Calculated properties

| Formula | Symmetry | Case | Functional | Remark | Mean outward shift of the defect site's first shell of neighbours [Å] | Largest shift of a host atom [Å] |
|---|---|---|---|---|---|---|
| Sc3Ru2Au | P4/mmm | neutral Au-on-Ru antisite, 24-atom cell | r²SCAN | - | 0.060 | 0.065 |
| HfZrSn2S8 | P2/m | neutral Sn vacancy (site 2 of 2), 24-atom cell | r²SCAN+D3(BJ) | - | -0.255 | 0.747 |
| Fe₂PtNi | I4/mmm | neutral missing nickel atom (v_{Ni}), periodic cell with 32 atoms | r²SCAN | - | -0.007 | 0.033 |
| TiAg₂Al₉ | P4/mmm | neutral missing aluminum atom (v_{Al}) (site 1 of 4), periodic cell with 48 atoms | r²SCAN | - | -0.084 | 0.626 |
| CsK₂ScP₂O₈ | P3̄m1 | neutral missing phosphorus atom (v_{P}), periodic cell with 28 atoms | r²SCAN | doubtful: the cell's symmetry or starting geometry may have kept it from a lower structure | -0.064 | 0.777 |
| Zr₄Co₇Ge₃Si₃ | R3m | neutral cobalt-on-zirconium antisite defect (Co_{Zr}) (13-fold site), periodic cell with 34 atoms | r²SCAN | - | -0.046 | 0.158 |
| Mg₂Zn₄S₅Se | Cm | neutral missing sulfur atom (v_{S}) (site 3 of 5), periodic cell with 36 atoms | r²SCAN | - | -0.309 | 0.531 |
| In₃GaAl₄N₈ | P3m1 | neutral missing nitrogen atom (v_{N}) (site 4 of 8), periodic cell with 48 atoms | r²SCAN | - | -0.107 | 0.169 |
| Ti₄NiAl₇ | Immm | neutral missing aluminum atom (v_{Al}) (next to 6 Al, 2 Ni and 4 Ti), periodic cell with 36 atoms | r²SCAN | - | -0.016 | 0.140 |
| Hf2Pd2Cu2InGa | P-4m2 | neutral Hf-on-Cu antisite, 32-atom cell | r²SCAN | - | 0.030 | 0.120 |
| CaLa₂Ag₆ | P6/mmm | neutral missing silver atom (v_{Ag}), periodic cell with 27 atoms | r²SCAN | - | -0.074 | 0.075 |
| BaPdGe2 | R-3m | neutral Ge vacancy, 52-atom cell | r²SCAN | - | -0.015 | 0.125 |
| CaAgCu₄ | F4̄3m | neutral missing copper atom (v_{Cu}), periodic cell with 24 atoms | r²SCAN | - | 0.044 | 0.128 |
| ThOs₂ | Fd3̄m | neutral missing osmium atom (v_{Os}), periodic cell with 24 atoms | r²SCAN | - | 0.002 | 0.063 |
| PtPd₃Bi₈ | R3̄ | neutral bismuth-on-palladium antisite defect (Bi_{Pd}), periodic cell with 24 atoms | r²SCAN | - | 0.267 | 0.281 |
| In₃PSb₂ | P3̄m1 | neutral antimony-on-phosphorus antisite defect (Sb_{P}), periodic cell with 24 atoms | r²SCAN | - | 0.147 | 0.147 |